Relaxed structures from a DFT study of an ordered alloy with Re on 1 of 16 W sites in W (Im-3m); neutral W15Re cell of symmetry Pm-3m, in tension along [100]

They can include metastable forms, forms that only their symmetry keeps from distorting, and reference structures, such as a clean host or a free molecule. Many lattices were held, and may come from another functional.

The crystal with its guest (W15Re), relaxed in r2SCAN with the lattice free:
{"group": "Pm-3m", "cell": {"a": 6.323}, "sites": [["Re", "1a", 0, 0, 0], ["W", "1b", 0.5, 0.5, 0.5], ["W", "3c", 0, 0.5, 0.5], ["W", "3d", 0, 0, 0.5], ["W", "8g", 0.2498, 0.2498, 0.2498]]}

The crystal with its guest (W15Re), relaxed in r2SCAN with its tensile strain held at 1% and its other strains free:
{"group": "P4/mmm", "cell": {"a": 6.306, "c": 6.387}, "sites": [["Re", "1a", 0, 0, 0], ["W", "1b", 0, 0, 0.5], ["W", "1c", 0.5, 0.5, 0], ["W", "1d", 0.5, 0.5, 0.5], ["W", "2e", 0, 0.5, 0.5], ["W", "2f", 0, 0.5, 0], ["W", "8r", 0.2498, 0.2498, 0.2497]]}

The crystal with its guest (W15Re), relaxed in r2SCAN with its tensile strain held at 2.5% and its other strains free:
{"group": "P4/mmm", "cell": {"a": 6.28, "c": 6.482}, "sites": [["Re", "1a", 0, 0, 0], ["W", "1b", 0, 0, 0.5], ["W", "1c", 0.5, 0.5, 0], ["W", "1d", 0.5, 0.5, 0.5], ["W", "2e", 0, 0.5, 0.5], ["W", "2f", 0, 0.5, 0], ["W", "8r", 0.2498, 0.2498, 0.2497]]}

The crystal with its guest (W15Re), relaxed in r2SCAN with its tensile strain held at 5% and its other strains free:
{"group": "P4/mmm", "cell": {"a": 6.24, "c": 6.64}, "sites": [["Re", "1a", 0, 0, 0], ["W", "1b", 0, 0, 0.5], ["W", "1c", 0.5, 0.5, 0], ["W", "1d", 0.5, 0.5, 0.5], ["W", "2e", 0, 0.5, 0.5], ["W", "2f", 0, 0.5, 0], ["W", "8r", 0.2498, 0.2498, 0.2495]]}

The crystal with its guest (W15Re), relaxed in r2SCAN with its tensile strain held at 7.5% and its other strains free:
{"group": "P4/mmm", "cell": {"a": 6.196, "c": 6.798}, "sites": [["Re", "1a", 0, 0, 0], ["W", "1b", 0, 0, 0.5], ["W", "1c", 0.5, 0.5, 0], ["W", "1d", 0.5, 0.5, 0.5], ["W", "2e", 0, 0.5, 0.5], ["W", "2f", 0, 0.5, 0], ["W", "8r", 0.2498, 0.2498, 0.2495]]}

The crystal with its guest (W15Re), relaxed in r2SCAN with its tensile strain held at 10% and its other strains free:
{"group": "P4/mmm", "cell": {"a": 6.148, "c": 6.956}, "sites": [["Re", "1a", 0, 0, 0], ["W", "1b", 0, 0, 0.5], ["W", "1c", 0.5, 0.5, 0], ["W", "1d", 0.5, 0.5, 0.5], ["W", "2e", 0, 0.5, 0.5], ["W", "2f", 0, 0.5, 0], ["W", "8r", 0.2498, 0.2498, 0.2498]]}

The crystal with its guest (W15Re), relaxed in r2SCAN with its tensile strain held at 12.5% and its other strains free:
{"group": "P4/mmm", "cell": {"a": 6.096, "c": 7.114}, "sites": [["Re", "1a", 0, 0, 0], ["W", "1b", 0, 0, 0.5], ["W", "1c", 0.5, 0.5, 0], ["W", "1d", 0.5, 0.5, 0.5], ["W", "2e", 0, 0.5, 0.5], ["W", "2f", 0, 0.5, 0], ["W", "8r", 0.2498, 0.2498, 0.2501]]}

The crystal with its guest (W15Re), relaxed in r2SCAN with its tensile strain held at 15% and its other strains free:
{"group": "P4/mmm", "cell": {"a": 6.038, "c": 7.272}, "sites": [["Re", "1a", 0, 0, 0], ["W", "1b", 0, 0, 0.5], ["W", "1c", 0.5, 0.5, 0], ["W", "1d", 0.5, 0.5, 0.5], ["W", "2e", 0, 0.5, 0.5], ["W", "2f", 0, 0.5, 0], ["W", "8r", 0.2496, 0.2496, 0.249]]}

The crystal with its guest (W15Re), relaxed in r2SCAN with its tensile strain held at 17.5% and its other strains free:
{"group": "P4/mmm", "cell": {"a": 5.976, "c": 7.43}, "sites": [["Re", "1a", 0, 0, 0], ["W", "1b", 0, 0, 0.5], ["W", "1c", 0.5, 0.5, 0], ["W", "1d", 0.5, 0.5, 0.5], ["W", "2e", 0, 0.5, 0.5], ["W", "2f", 0, 0.5, 0], ["W", "8r", 0.2494, 0.2494, 0.2478]]}

The crystal with its guest (W15Re), relaxed in r2SCAN with its tensile strain held at 13.55% and its other strains free:
{"group": "P4/mmm", "cell": {"a": 6.071, "c": 7.18}, "sites": [["Re", "1a", 0, 0, 0], ["W", "1b", 0, 0, 0.5], ["W", "1c", 0.5, 0.5, 0], ["W", "1d", 0.5, 0.5, 0.5], ["W", "2e", 0, 0.5, 0.5], ["W", "2f", 0, 0.5, 0], ["W", "8r", 0.2497, 0.2497, 0.2497]]}

The crystal with its guest (W15Re), relaxed in RPBE with the lattice free:
{"group": "Pm-3m", "cell": {"a": 6.381}, "sites": [["Re", "1a", 0, 0, 0], ["W", "1b", 0.5, 0.5, 0.5], ["W", "3c", 0, 0.5, 0.5], ["W", "3d", 0, 0, 0.5], ["W", "8g", 0.2498, 0.2498, 0.2498]]}

The crystal with its guest (W15Re), relaxed in RPBE with its tensile strain held at 1% and its other strains free:
{"group": "P4/mmm", "cell": {"a": 6.363, "c": 6.445}, "sites": [["Re", "1a", 0, 0, 0], ["W", "1b", 0, 0, 0.5], ["W", "1c", 0.5, 0.5, 0], ["W", "1d", 0.5, 0.5, 0.5], ["W", "2e", 0, 0.5, 0.5], ["W", "2f", 0, 0.5, 0], ["W", "8r", 0.2498, 0.2498, 0.2498]]}

The crystal with its guest (W15Re), relaxed in RPBE with its tensile strain held at 2.5% and its other strains free:
{"group": "P4/mmm", "cell": {"a": 6.337, "c": 6.541}, "sites": [["Re", "1a", 0, 0, 0], ["W", "1b", 0, 0, 0.5], ["W", "1c", 0.5, 0.5, 0], ["W", "1d", 0.5, 0.5, 0.5], ["W", "2e", 0, 0.5, 0.5], ["W", "2f", 0, 0.5, 0], ["W", "8r", 0.2498, 0.2498, 0.2497]]}

The crystal with its guest (W15Re), relaxed in RPBE with its tensile strain held at 5% and its other strains free:
{"group": "P4/mmm", "cell": {"a": 6.292, "c": 6.7}, "sites": [["Re", "1a", 0, 0, 0], ["W", "1b", 0, 0, 0.5], ["W", "1c", 0.5, 0.5, 0], ["W", "1d", 0.5, 0.5, 0.5], ["W", "2e", 0, 0.5, 0.5], ["W", "2f", 0, 0.5, 0], ["W", "8r", 0.2499, 0.2499, 0.2497]]}

The crystal with its guest (W15Re), relaxed in RPBE with its tensile strain held at 7.5% and its other strains free:
{"group": "P4/mmm", "cell": {"a": 6.249, "c": 6.86}, "sites": [["Re", "1a", 0, 0, 0], ["W", "1b", 0, 0, 0.5], ["W", "1c", 0.5, 0.5, 0], ["W", "1d", 0.5, 0.5, 0.5], ["W", "2e", 0, 0.5, 0.5], ["W", "2f", 0, 0.5, 0], ["W", "8r", 0.2499, 0.2499, 0.2497]]}

The crystal with its guest (W15Re), relaxed in RPBE with its tensile strain held at 10% and its other strains free:
{"group": "P4/mmm", "cell": {"a": 6.199, "c": 7.019}, "sites": [["Re", "1a", 0, 0, 0], ["W", "1b", 0, 0, 0.5], ["W", "1c", 0.5, 0.5, 0], ["W", "1d", 0.5, 0.5, 0.5], ["W", "2e", 0, 0.5, 0.5], ["W", "2f", 0, 0.5, 0], ["W", "8r", 0.2499, 0.2499, 0.25]]}

The crystal with its guest (W15Re), relaxed in RPBE with its tensile strain held at 15% and its other strains free:
{"group": "P4/mmm", "cell": {"a": 6.083, "c": 7.338}, "sites": [["Re", "1a", 0, 0, 0], ["W", "1b", 0, 0, 0.5], ["W", "1c", 0.5, 0.5, 0], ["W", "1d", 0.5, 0.5, 0.5], ["W", "2e", 0, 0.5, 0.5], ["W", "2f", 0, 0.5, 0], ["W", "8r", 0.2496, 0.2496, 0.2488]]}

The crystal with its guest (W15Re), relaxed in RPBE with its tensile strain held at 12.5% and its other strains free:
{"group": "P4/mmm", "cell": {"a": 6.144, "c": 7.179}, "sites": [["Re", "1a", 0, 0, 0], ["W", "1b", 0, 0, 0.5], ["W", "1c", 0.5, 0.5, 0], ["W", "1d", 0.5, 0.5, 0.5], ["W", "2e", 0, 0.5, 0.5], ["W", "2f", 0, 0.5, 0], ["W", "8r", 0.2497, 0.2497, 0.2498]]}
